DFT results

At the PET-OMat-S (machine-learned potential) level, RuIr₂Co (I4̄m2, no. 119) shows an enthalpy of formation of 0.03 eV atom⁻¹.

According to r²SCAN, TaCoAl2 (P4/mmm) has an enthalpy of formation of -0.42 eV atom⁻¹.

According to r²SCAN, Cd6Te3S2Se (Cm) has an enthalpy of formation of -0.65 eV atom⁻¹.

At the r²SCAN level, Cu₈SnGe (P422, no. 89) shows an enthalpy of formation of 0.17 eV atom⁻¹.

At the GAM level, BaSrNi2Zn2Ge4 (C222) shows an enthalpy of formation of -0.09 eV atom⁻¹.

According to SevenNet-l3i5+D3(BJ) (machine-learned potential), a 2D sheet of Te₂SeO₇ (Pmn2₁, no. 31) (layer count 1) has an enthalpy of formation of -0.80 eV atom⁻¹.

At the HSE06 level, Ge₃N₄ (P31c, no. 159) (remark: doubtful: it includes the strain energy of another functional's geometry) shows an enthalpy of formation of -0.16 eV atom⁻¹. Experiment gives Ge3N4 (phase not stated) a formation enthalpy of -15.1 kcal/mol (298 K).

According to r²SCAN, TiIn₂ (Cmmm, no. 65) has an enthalpy of formation of -0.17 eV atom⁻¹.

According to r²SCAN+rVV10, SrGe₂I₆ (C2/m, no. 12) has an enthalpy of formation of -1.09 eV atom⁻¹.

At the PBEsol level, Ti₆CBi₂ (I4/mmm, no. 139) shows an enthalpy of formation of -0.35 eV atom⁻¹.

According to SevenNet-l3i5 (machine-learned potential), Zn₂OSe (I4̄2d, no. 122) has an enthalpy of formation of -0.96 eV atom⁻¹.

At the PBEsol level, CrAg₈ (I4/mmm, no. 139) shows an enthalpy of formation of 0.14 eV atom⁻¹.

According to rVV10, NbMoSe4 (C2/m) has an enthalpy of formation of -0.69 eV atom⁻¹.

At the r²SCAN+rVV10 level, Co₆ZnCd₂Si₃ (Cmmm, no. 65) shows an enthalpy of formation of -0.15 eV atom⁻¹.

According to PBEsol, Hf₂IrAl₃ (P6₃/mmc, no. 194) has an enthalpy of formation of -0.70 eV atom⁻¹.

At the PET-OMat-S (machine-learned potential) level, Ta₃Nb₄CN₆ (P3m1, no. 156) shows an enthalpy of formation of -1.05 eV atom⁻¹.

At the r²SCAN level, MnAu₃ (P6₃/mmc, no. 194) (remark: not the ground state) shows an enthalpy of formation of -0.22 eV atom⁻¹.

According to rMS-RPBEl, Cu4Hg2Sn2SeSTe6 (Cm) (remark: doubtful: it includes the strain energy of another functional's geometry) has an enthalpy of formation of -0.15 eV atom⁻¹.

According to PBEsol, Cs2NaTiBr6 (Fm-3m) has an enthalpy of formation of -1.69 eV atom⁻¹.

At the vdW-DF-cx level, LaRuIn (P6̄2m, no. 189) (remark: doubtful: it includes the strain energy of another functional's geometry) shows an enthalpy of formation of -0.31 eV atom⁻¹.

According to PBEsol, Fe₇Pt₆ (R3̄m, no. 166) has an enthalpy of formation of -0.10 eV atom⁻¹.

At the LDA level, Rb4RhO4 (C2/m) (remark: doubtful: it includes the strain energy of another functional's geometry) shows an enthalpy of formation of -1.29 eV atom⁻¹.

At the LDA level, a sheet of Mg2Al2S3Te2 (P-3m1) (1 layer) shows an enthalpy of formation of -1.03 eV atom⁻¹.

At the SevenNet-0+D3(BJ) (machine-learned potential) level, CsKLiAlH₆ (F4̄3m, no. 216) shows an enthalpy of formation of -0.34 eV atom⁻¹.

At the PBEsol level, rock-salt SnAs shows an enthalpy of formation of -0.10 eV atom⁻¹.

At the PET-OMat-S (machine-learned potential) level, Sc₄BiTe₃ (I4/mmm, no. 139) shows an enthalpy of formation of -0.99 eV atom⁻¹.

According to SCAN, Ti₆Al₂O (P3̄m1, no. 164) (remark: doubtful: it includes the strain energy of another functional's geometry) has an enthalpy of formation of -0.93 eV atom⁻¹.

At the PET-OMat-S (machine-learned potential) level, Sr₄RhAu (P4/mmm, no. 123) shows an enthalpy of formation of -0.35 eV atom⁻¹.

According to MACE-MPA-0 (machine-learned potential), Ni₂Se₃ (R3̄, no. 148) has an enthalpy of formation of -0.28 eV atom⁻¹.

According to r²SCAN, Ga3BN2P2 (P3m1) has an enthalpy of formation of -0.33 eV atom⁻¹.

According to HSE06, Ba₃Al₂Ge₂ (Immm, no. 71) (remark: doubtful: it includes the strain energy of another functional's geometry) has an enthalpy of formation of -0.55 eV atom⁻¹.

At the BEEF-vdW level, a 2D sheet of HfZrTa₂Se₈ (C2/m, no. 12) (layer count 1) (remark: doubtful: it includes the strain energy of another functional's geometry) shows an enthalpy of formation of -0.95 eV atom⁻¹.